Simulation summary

Task: estimate the HSE result for ZnNi2Ga (P4/mmm) (remark: doubtful: it relaxed to a cell whose proportions differ from the given one's by over 8%).
Answer: cell volume per atom 11.9 A^3/atom